Computed values

With BEEF-vdW, we obtain for PtN2O2 (R-3m) (+4.5% biaxial strain in the (0001) plane, other dimensions held) an E_strain of 36.09 meV per atom and a mean in-plane normal stress in the tension-positive convention of 8.137 GPa.
Calculations on zirconium germanate (#141) ((001) biaxial strain, ε = +1%) with optB88-vdW yield an E_strain of 2.427 meV per atom and a mean in-plane normal stress in the tension-positive convention of 3.116 GPa.
With GFN1-xTB (tight binding), we obtain for In6NP4As (R3) (+2% biaxial strain in the (0001) plane, other dimensions held) an E_strain of 8.467 meV per atom and a mean in-plane normal stress in the tension-positive convention of 2.614 GPa.
Calculations on ordered Ta0.25Nb0.75As0.5P0.5 (#8) ((001) biaxial strain, ε = -3.6%) with WC yield an E_strain of 41.73 meV per atom and a mean in-plane normal stress in the tension-positive convention of -11.78 GPa.
Calculations on Li5CuO4 (#12) ((100) biaxial strain, ε = -1.5%) with MACE-MPA-0 (machine-learned potential) yield an E_strain of 2.111 meV per atom and a mean in-plane normal stress in the tension-positive convention of -2.278 GPa.
Calculations on ordered MgBr0.5I1.5 (#6) (-3% [010] uniaxial strain) with DFT (LDA) yield an E_strain of 4.479 meV per atom and a uniaxial stress (tension positive) of -1.620 GPa.
Calculations on ordered HgSe0.5Te0.5 (#156) (+1.5% [1-100] uniaxial strain) with PET-OMAD-S (machine-learned potential) yield an E_strain of 0.780 meV per atom and a uniaxial stress (tension positive) of 0.525 GPa.
With DFT-r2SCAN, we obtain for calcium indate (#63) (ε_biax = +1.5% in the (100) plane, all other strains zero) an E_strain of 6.480 meV per atom and a mean in-plane normal stress in the tension-positive convention of 5.292 GPa.
Calculations on MgO (Fm-3m) (+3.6% biaxial strain in the (110) plane, other dimensions held) with DFT (LDA) yield an E_strain of 28.95 meV per atom and a mean in-plane normal stress in the tension-positive convention of 13.68 GPa.
With r2SCAN+D3(BJ)-ATM, we obtain for Cs2MgI2Cl2 (#139) (-0.75% [100] uniaxial strain) an E_strain of 0.140 meV per atom and a uniaxial stress (tension positive) of -0.164 GPa.
With AM05, we obtain for Si3Ge7 (R3m) (-1% biaxial strain in the (0001) plane) an E_strain of 2.582 meV per atom and a mean in-plane normal stress in the tension-positive convention of -1.883 GPa.
Calculations on W (Im-3m) (+1% uniaxial strain along [111], other dimensions held) with GFN1-xTB (tight binding) yield an E_strain of 2.647 meV per atom and a uniaxial stress (tension positive) of 4.617 GPa.
With PET-OMat-S (machine-learned potential), we obtain for BeMgZn2S4 (#111) (ε_biax = -1.5% in the (100) plane, all other strains zero) an E_strain of 4.274 meV per atom and a mean in-plane normal stress in the tension-positive convention of -2.438 GPa.
Calculations on ordered Al2Se1.5S1.5 (#8) (+0.5% [001] uniaxial strain) with rVV10 yield an E_strain of 0.156 meV per atom and a uniaxial stress (tension positive) of 0.450 GPa.
Calculations on ordered Mg0.25Cd0.25Hg0.5Se (#121) (+1.6% [100] uniaxial strain) with DFT-PBEsol yield an E_strain of 0.529 meV per atom and a uniaxial stress (tension positive) of 0.389 GPa.
Calculations on MgNb2Ni3 (#123) ((001) biaxial strain, ε = -0.8%) with PET-OMAD-S (machine-learned potential) yield an E_strain of 0.896 meV per atom and a mean in-plane normal stress in the tension-positive convention of -1.319 GPa.
With DFT (LDA), we obtain for epsilon-indium monoselenide (#187) (shear strain of +1.12% between the [1-100] and [0001] directions) an E_strain of 0.124 meV per atom and a shear stress of 0.130 GPa.
Calculations on wurtzite BP (P63mc) (+1.6% uniaxial strain along [11-20]) with DFT (LDA) yield an E_strain of 3.531 meV per atom and a uniaxial stress (tension positive) of 6.385 GPa.
With DFT-PBEsol, we obtain for InGaBP3 (#156) (-1% [0001] uniaxial strain) an E_strain of 1.170 meV per atom and a uniaxial stress (tension positive) of -1.953 GPa.
With SevenNet-l3i5 (machine-learned potential), we obtain for MnP-type nickel monosilicide (-1% [100] uniaxial strain) an E_strain of 0.351 meV per atom and a uniaxial stress (tension positive) of -0.939 GPa.
Calculations on magnesium cyanamide (#166) (-0.5% [0001] uniaxial strain) with DFT-r2SCAN yield an E_strain of 0.339 meV per atom and a uniaxial stress (tension positive) of -1.858 GPa.
Calculations on rubidium cadmium chloride (#194) ((10-10) biaxial strain, ε = -1.5%) with r2SCAN+D3(BJ)-ATM+SOC yield an E_strain of 1.690 meV per atom and a mean in-plane normal stress in the tension-positive convention of -0.660 GPa.
Calculations on Ga3AlPAs3 (Amm2) (+1.5% biaxial strain in the (001) plane) with DFT-r2SCAN yield an E_strain of 3.885 meV per atom and a mean in-plane normal stress in the tension-positive convention of 1.839 GPa.
Calculations on In2Al4P3As3 (#156) (ε_biax = +2% in the (0001) plane, all other strains zero) with DFT-r2SCAN yield an E_strain of 10.27 meV per atom and a mean in-plane normal stress in the tension-positive convention of 3.364 GPa.